DFT results

We ran PBEsol on rescaled r2SCAN geometries on cleavage through a sheet of In on Rh sites in the (111) plane of Rh (Fm-3m) (4.0 In per nm² or 1 per 4 primitive cells of the plane, neutral cell, cut between atomic planes 2.19 Å apart) (remark: not checked against measurements; may be of another magnetic state) and found that its change in rigid work of separation per In atom relative to the pure crystal is -0.90 eV, its critical stress σ_c for rigid cleavage, estimated at the r²SCAN peak-stress opening is 33.2 GPa and its relative change in peak traction compared with the pure crystal, estimated at the r2SCAN peak opening is -12.4 %.